According to r2SCAN meta-GGA, a neutral native sulfur interstitial (S_i) in Nb2NiS6 (space group C2/m, #12) (27-atom cell) has a density of states within about 0.4 eV of the Fermi level of 0.206 states/eV per atom.
At the HISS level, AgPd2Sc2 (space group P4/mbm, #127) shows a density of states within about 0.4 eV of the Fermi level of 0.547 states/eV per atom.
At the HSE06 hybrid DFT level, Cu3SbS4 (space group P-43m, #215) shows a density of states within about 0.4 eV of the Fermi level of 0.127 states/eV per atom.
According to r2SCAN meta-GGA, AgFeO4 (space group I4_1/a, #88) has a density of states within about 0.4 eV of the Fermi level of 0.498 states/eV per atom.
At the r2SCAN meta-GGA level, a neutral Ge vacancy in Pd5InGe (space group P4/mmm) (28-atom cell) shows a density of states within about 0.4 eV of the Fermi level of 0.478 states/eV per atom.
According to HSE06 hybrid DFT, a neutral native carbon interstitial (C_i) in VTiCSi (space group Pmm2, #25) (32-atom cell) (remark: doubtful: the average over energy may be far from the value at the Fermi level itself, and can even change the other way) has a density of states within about 0.4 eV of the Fermi level of 0.395 states/eV per atom.
At the HSE12s level, a neutral Ti vacancy (site 3 of 3) in Ti6TaAlC4 (space group P-6m2) (48-atom cell) shows a density of states within about 0.4 eV of the Fermi level of 0.387 states/eV per atom.
At the HSE06 hybrid DFT level, neutral indium on the platinum site (In_Pt) (next to 4 In and 8 Pt) in InPt6W (space group P4/mmm, #123) (32-atom cell) shows a density of states within about 0.4 eV of the Fermi level of 0.523 states/eV per atom.
At the r²SCAN-L level, magnesium-site lead (Pb_Mg) in Pt2WMg (space group P4/mmm, #123) (1 in 8) shows a density of states within about 0.4 eV of the Fermi level of 0.527 states/eV per atom.
At the DFT (PBEsol) level, VNbZrHfN4 (space group P1, #1) shows a density of states within about 0.4 eV of the Fermi level of 0.312 states/eV per atom and an energy of mixing from Hf2NbVN4 and Zr2NbVN4 in the Cm structure of 0.191 meV/atom.
At the HISS level, platinum-site gold (Au_Pt) in Pt2HfMgSr (space group I-4m2, #119) (1 in 10) shows a density of states within about 0.4 eV of the Fermi level of 0.485 states/eV per atom.
At the r2SCAN meta-GGA level, silicon-site gallium (Ga_Si) in Mn2YSi2 (space group I4/mmm, #139) (10% Ga) shows a density of states within about 0.4 eV of the Fermi level of 0.507 states/eV per atom, a spin polarisation near the Fermi level of -29.34 %, a net spin moment of the cell of 21.24 μB and a largest spin moment on one atom of 2.426 μB.
At the r2SCAN meta-GGA level, magnesium-site bismuth (Bi_Mg) in Cu2MgO3 (space group Pmmn, #59) (1 in 8) shows a density of states within about 0.4 eV of the Fermi level of 0.367 states/eV per atom.
According to HSE06 hybrid DFT, In2ZnLaMg (space group I-4m2, #119) has a density of states within about 0.4 eV of the Fermi level of 0.276 states/eV per atom.
At the DFT (PBEsol) level, In10N2As3PSb4 (space group Pm, #6) shows a density of states within about 0.4 eV of the Fermi level of 0.129 states/eV per atom and an energy of mixing from In5NP2Sb2 and In5NAs2Sb2 in the R3m structure of 0.151 meV/atom.
At the AM05 level, a neutral gallium monovacancy (V_Ga) in GaZn2Pd4Mg (space group P4/mmm, #123) (32-atom cell) shows a density of states within about 0.4 eV of the Fermi level of 0.262 states/eV per atom.